a-InGaZnO4 (6.9 OH/nm²), reaction O-GaCl2* + H2O → O-GaCl(OH)* + HCl (co-reactant's ligand exchange; following O-H* + GaCl3 → O-GaCl2* + HCl; the grafted Ga is bonded to one O and one OH of the surface), slab area 1.16 nm² per cell | HSE06-D3(BJ)//r2SCAN+rVV10 (remark: r2SCAN+rVV10 missed its lab check on barriers; one patch of a glass that a learned potential made; the barrier may be largely the molecule's release from another site) | ΔE‡ relative to the adsorbed reactants: 1.18 eV | relative energy of the TS (separated reactants = 0): 0.34 eV | reverse activation barrier Ea,r with respect to the adsorbed products: 0.03 eV | overall barrier height including desorption, max(Ej − Ei) over all states i and later states j: 1.62 eV
clean TiN(100), reaction MoO2Cl2 → MoO2Cl* + Cl* at a full inhibitor layer of hexafluoroacetylacetone (enol) (bound by Hhfac → C5HO2F6* + ½ H2; 2.8 per nm²), simulation cell cross-section 1.78 nm² | r2SCAN+rVV10 (remark: not checked against measurements; an unconfirmed saddle; its electronic state is in doubt) | energy barrier with respect to the adsorbed state: 0.60 eV
amorphous Si3N4 with surface densities of 4.3 NH2 and 4.3 NH per nm², reaction Mo(NMe2)4 → MoC8H24N4* (in which the surface's N-Si bond parts; Mo(NMe2)4 = tetrakis(dimethylamido)molybdenum), simulation cell cross-section 1.16 nm² | HSE06-D3(BJ)//r2SCAN+rVV10 (remark: r2SCAN+rVV10 missed its lab check on barriers; a structure isn't fully relaxed; its edge-sharing tetrahedra may be unusually reactive; one patch of a glass that a learned potential made; the adsorbed and transition states count from slightly different forms of the surface; the slab has a lower form) | energy barrier with respect to the adsorbed state: 1.58 eV
fluorine-terminated m-HfO2(-111) with a F surface density of 18.3 nm⁻², ligand transfer F* + Ga(CH3)3 → CH3* + GaF(CH3)2, which hands CH3 to a top Hf atom (originally bonded to 5 F and 3 O), 1.31 nm^2 surface supercell | RPBE//r2SCAN+rVV10 (remark: r2SCAN+rVV10 missed its lab check on barriers; a lower path may exist; the starting site has a lower form; the surface is metastable, as it has a lower form) | reaction barrier with respect to the adsorbed reactant: 0.90 eV | transition-state energy vs. reactants at infinite separation: 1.15 eV | reverse barrier height referenced to the adsorbed products: 0.11 eV | highest overall barrier between any state and a later state, with the desorption step counted: 1.15 eV
H-terminated Si(110) (one H per surface Si atom), etch step (*Si)(*SiH)2SiF + HF(g) + HF(g) → (*SiH)2SiF2 + *SiH + HF(g) (HF breaking the Si-Si back bond, with a second HF as the proton's relay), supercell cross-section 1.25 nm² | HSE06-D3(BJ)//r2SCAN+rVV10 (remark: r2SCAN+rVV10 missed its lab check on barriers) | reaction barrier measured from the adsorbed initial state: 1.98 eV | relative TS energy (separated reactants = 0): 1.32 eV | reverse barrier height (from an intermediate state): 2.34 eV
Ge(111), with one H on each top Ge atom, etch step (*Ge)3Ge(OH) + HF(g) → (*Ge)2GeF(OH) + *GeH (HF breaking the Ge-Ge back bond), 1.25 nm² cell | RPBE//r2SCAN+rVV10 (remark: r2SCAN+rVV10 missed its lab check on barriers) | reaction barrier measured from the adsorbed initial state: 2.23 eV | ΔE‡_rev: 1.22 eV
clean Si(001)-2x1, reaction Ge (second layer) + Si (top layer) → Ge (top layer) + Si (second layer) (direct exchange between the top two layers; the two bonded atoms swap places directly, with no adatom or vacancy to help), periodic surface cell, 2.36 nm² | r2SCAN+rVV10 (remark: not checked against measurements; a bare dimer is flat rather than buckled in some state) | energy barrier: 1.66 eV | backward reaction barrier: 1.81 eV
vitreous ZrSiO4, reaction Zr-O + H2O → Zr-OH + H-O of one molecule with one Zr-O bond, one representative site: d(Zr–O) = 1.99 Å, ∠Zr–O–Si = 160°, attacked Zr neighbors 8 O, leaving O neighbors 1 Si + 1 Zr | r2SCAN on r2SCAN+rVV10 geometries (remark: barely checked against measurements; a learned potential made the glass; other bonds change too; probably about 0.2 eV too low, to judge by coupled cluster on molecules; the search is unsure in glasses with a metal; includes the molecule's move from another atom, where it may react more easily; the attacked bond doesn't fully break; a higher saddle may lie on the way) | activation energy relative to the molecule's lowest-energy state next to the bond: 2.51 eV
amorphous SiOₓ with x = 1.5 (modelled as Si44O66), reaction Si-O + HF → Si-F + H-O of one molecule with one Si-O bond, at the bond with the lowest transition state found | PBE0-D3(BJ) on r2SCAN+rVV10 geometries (remark: barely checked against measurements; the glass is a bond-switching model; probably about 0.2 eV too low, to judge by coupled cluster on molecules) | activation energy relative to the molecule's lowest-energy state next to the bond: 0.78 eV
bare Cu(111), reaction [C4H6O2]H* + RuO4 → [C4H6O2]ORuO2(OH)* at a full inhibitor layer of butanoic acid (bound by nPrCOOH → C4H7O2* + ½ H2; 6.1 per nm²), 1.48 nm² cell | optB88-vdW//r2SCAN+rVV10 (remark: not checked against measurements; an unconfirmed saddle; the adsorbed precursor is ionized, so this holds only at about one per cell) | energy barrier with respect to the adsorbed state: 1.30 eV
amorphous SiO2 dried to 1.4 free OH per nm², with strained Si atoms exposed, reaction O-H* + GeCl4 → O-GeCl3* + HCl, simulation cell cross-section 1.45 nm² | rev-vdW-DF2//r2SCAN+rVV10 (remark: r2SCAN+rVV10 missed its lab check on barriers; one patch of a glass that a learned potential made; the slab has a lower form) | energy barrier with respect to the adsorbed state: 1.08 eV | ETS − E(separated reactants): 0.60 eV
Si(001)-(2×1)-H surface in which the nearest equivalent top-layer site not bonded to the reaction site holds one As atom, reaction H* + H* → H2(g) (recombinative desorption) at neighbouring atoms of two dimers in one row (Si-H and Si-H), hydrogen-free arsenic atom, 2.36 nm² lateral cell | RPBE//r2SCAN+rVV10 (remark: r2SCAN+rVV10 missed its lab check on barriers) | energy barrier: 2.13 eV | Eb,rev referenced to the adsorbed products: 0.02 eV | energetic span δE, max(Ej − Ei) with state j after state i, desorption included: 2.13 eV
otherwise H-covered 4H-SiC(0001) with bilayer steps, reaction SiCl3CH3(g) → SiCl2CH3* + Cl* (dissociative adsorption) at two neighbouring atoms of a step's edge (bare C and bare C), 2.62 nm² cell | r2SCAN+rVV10 (remark: this method missed its lab check on barriers; a spin crossing wasn't calculated; the saddle may be that of another motion) | activation energy with respect to the adsorbed reactant: 1.47 eV | saddle-point energy relative to the separated reactants: 1.08 eV | backward reaction barrier: 2.05 eV | overall energy barrier (largest rise from any state to a later one): 1.47 eV
low-k organosilicate glass (SiCOH) with a 1:3 CH3:Si ratio (Si30C10O55H30 supercell), reaction Si-CH3 + HCl → Si-Cl + CH4 of one molecule with one Si-CH3 bond, reaction at the bond whose TS lies lowest of those examined | r2SCAN+rVV10 (remark: barely checked against measurements; the glass is a bond-switching model; probably about 0.2 eV too low, to judge by coupled cluster on molecules) | activation energy relative to the molecule's lowest-energy state next to the bond: 1.95 eV
clean cation-polar (A) GaAs(111)-2×2 surface, reaction SiH4(g) → SiH3* + H* (dissociative adsorption; SiH3 goes to the As atom and H to the Ga atom) at two bonded surface atoms (bare Ga and bare As), periodic surface cell, 1.66 nm² | HSE06-D3(BJ)//r2SCAN+rVV10 (remark: r2SCAN+rVV10 missed its lab check on barriers; a higher saddle may lie on the way) | activation energy with respect to the adsorbed reactant: 0.92 eV | saddle-point energy relative to the separated reactants: 0.59 eV | backward reaction barrier: 0.71 eV | overall energy barrier (largest rise from any state to a later one): 0.92 eV
a-Si2N2O surface with 1.7 NH2 nm⁻², 3.4 OH nm⁻² and 3.4 NH nm⁻², reaction N-H* + SiMe3(NMe2) → N-SiMe3* + HNMe2 (SiMe3(NMe2) = (dimethylamino)trimethylsilane), simulation cell cross-section 1.18 nm² | ωB97M-V//r2SCAN+rVV10 (remark: r2SCAN+rVV10 missed its lab check on barriers; its edge-sharing tetrahedra may be unusually reactive; one patch of a glass that a learned potential made; the slab has a lower form) | energy barrier with respect to the adsorbed state: 1.13 eV | ETS − E(separated reactants): 0.31 eV
a-MoO3 with 4.1 OH/nm² (Mo native oxide model), reaction C2H5O* → C2H4O + H* at a full inhibitor layer of ethanol (bound by EtOH + OH* → C2H5O* + H2O; 3.4 per nm²), simulation cell cross-section 1.46 nm² | HSE06-D3(BJ)//r2SCAN+rVV10 (remark: r2SCAN+rVV10 missed its lab check on layers' densities and losses; from a constrained structure, not a true saddle; one patch of a glass that a learned potential made) | energy barrier: 1.19 eV
GaN(0001), with three Cl for every four top Ga atoms, etch step *GaCl2 + HF(g) → *GaCl2-F + H (on 1 N) (HF splitting its H-F bond), 1.05 nm^2 surface supercell | RPBE//r2SCAN+rVV10 (remark: not checked against measurements; a barrierless path may exist; a higher saddle may lie on the way; the polar slab has an unscreened field; the saddle covers only a later part of the step) | reaction barrier with respect to the adsorbed reactant: 1.57 eV | transition-state energy vs. reactants at infinite separation: 1.82 eV | overall barrier (largest rise from any state to a later one): 1.82 eV
amorphous TiO2 with 4.1 OH per nm², reaction MoO2Cl2 → MoO2Cl* + Cl*, 1.46 nm² cell | rev-vdW-DF2//r2SCAN+rVV10 (remark: r2SCAN+rVV10 missed its lab check on barriers; one patch of a glass that a learned potential made) | energy barrier with respect to the adsorbed state: 0.44 eV | ETS − E(separated reactants): -0.63 eV
hydroxylated m-ZrO2(-111) with 4.5 × 10¹⁴ bridging OH/cm², reaction Ru(PhEt)(Et-chd) → Ru(PhEt)* + Et-chd (Ru(PhEt)(Et-chd) = (1-ethyl-1,4-cyclohexadiene)(ethylbenzene)ruthenium), simulation cell cross-section 1.33 nm² | HSE06-D3(BJ)//r2SCAN+rVV10 (remark: r2SCAN+rVV10 missed its lab check on barriers; a lower path may exist; a structure isn't fully relaxed) | energy barrier with respect to the adsorbed state: 2.00 eV | ETS − E(separated reactants): 0.65 eV
(0001) surface of rhenium carrying 1.0 F per nm² on the terrace, etch step *ReF4 + *F → ReF5(g) (the Re is an adatom, and takes F from the terrace), 1.05 nm^2 surface supercell | r2SCAN+rVV10 (remark: not checked against measurements; a higher saddle may lie on the way) | reaction barrier: 0.76 eV | reverse barrier height referenced to the adsorbed products: 0.16 eV
a-Al2O3 (7.2 OH/nm²), reaction WCl5 → WCl4* + Cl*, simulation cell cross-section 1.11 nm² | r2SCAN+rVV10 (remark: this method missed its lab check on barriers; a higher saddle may lie on the way; an unconfirmed saddle; includes a surface proton's move; one patch of a glass that a learned potential made; other bonds change too; the adsorbed molecule has a nearly broken bond; the slab has a lower form) | energy barrier with respect to the adsorbed state: 0.45 eV
Cl-covered Si0.75Ge0.25(001)-2×1, strained to the lattice of Si (−1.0%), reaction GeH4(g) + Cl* → H* + GeH3Cl(g) (exchange with a surface group; the two bonds swap partners) at a surface Si atom, 2.36 nm² cell | RPBE//r2SCAN+rVV10 (remark: not checked against measurements; one random arrangement of the alloy) | activation energy with respect to the adsorbed reactant: 2.04 eV | saddle-point energy relative to the separated reactants: 2.15 eV | Eb,rev referenced to the adsorbed products: 1.14 eV | energetic span δE, max(Ej − Ei) with state j after state i, desorption included: 2.15 eV
Si(001)-(2×1) with H on the surrounding sites and one Ga atom in the nearest non-bonded equivalent top-layer site, reaction Si2H6(g) → SiH3* + SiH3* (dissociative adsorption) at the two atoms of one dimer (bare Si and bare Si), hydrogen-free gallium atom, 2.36 nm² lateral cell | r2SCAN+rVV10 (remark: this method missed its lab check on barriers) | activation energy with respect to the adsorbed reactant: 0.61 eV | saddle-point energy relative to the separated reactants: 0.04 eV | backward reaction barrier: 2.74 eV | overall energy barrier (largest rise from any state to a later one): 0.61 eV
clean C54-TiSi2(001), reaction C4H10O3P* → C4H10O2P* + O* at a full inhibitor layer of butylphosphonic acid (bound by BuPO3H2 → PC4H10O3* + H*; 3.8 per nm²), simulation cell cross-section 1.57 nm² | RPBE//r2SCAN+rVV10 (remark: r2SCAN+rVV10 missed its lab check on layers' densities and losses; a higher saddle may lie on the way; the slab has a lower form) | energy barrier: 1.33 eV
bare Rh(111), reaction N2H4 → NHNH2* + H* (dissociative adsorption), 0.99 nm² cell | RPBE//r2SCAN+rVV10 (remark: r2SCAN+rVV10 missed its lab check on barriers; its electronic state is in doubt; r2SCAN+rVV10's magnetism here may be an artefact) | activation energy with respect to the adsorbed reactant: 0.88 eV | saddle-point energy relative to the separated reactants: 0.31 eV | backward reaction barrier: 0.79 eV
clean W(110), reaction HfCp(NMe2)3 → Hf(NMe2)3* + C5H5* (HfCp(NMe2)3 = (cyclopentadienyl)tris(dimethylamido)hafnium), simulation cell cross-section 1.13 nm² | RPBE//r2SCAN+rVV10 (remark: r2SCAN+rVV10 missed its lab check on barriers; a higher saddle may lie on the way; crowded by its periodic images; the adsorbed molecule has a nearly broken bond; the saddle may be that of another motion) | energy barrier with respect to the adsorbed state: 1.05 eV
clean Ru(0001), reaction benzotriazole → C6H5N3* (with its ring open), simulation cell cross-section 1.01 nm² | RPBE//r2SCAN+rVV10 (remark: r2SCAN+rVV10 missed its lab check on barriers) | energy barrier with respect to the adsorbed state: 0.16 eV | ETS − E(separated reactants): -0.05 eV